According to r2SCAN+rVV10, a shorted FeCAP made of (001)-oriented Pca21 Hf₀.₅Zr₀.₅O₂ and (111)-oriented, titanium-terminated TiN electrodes (8 cation planes thick, ordered alloy, rock-salt TiN strained to fit the film, abrupt single-domain model, polarization counted from cubic fluorite, with 1/2 H added for each outermost cation at its top interface, polarized away from the top interface, planes counted from the interface that the polarization points away from) (remark: not checked against measurements; the film became distorted at an interface) has an average cation charge from Bader analysis in cation layer 1 of 2.33 e, an average cation charge from Bader analysis in cation layer 2 of 2.66 e, an average cation charge from Bader analysis in cation layer 3 of 2.67 e, an average cation charge from Bader analysis in cation layer 4 of 2.67 e, an average cation charge from Bader analysis in cation layer 5 of 2.67 e and an average cation charge from Bader analysis in cation layer 6 of 2.64 e.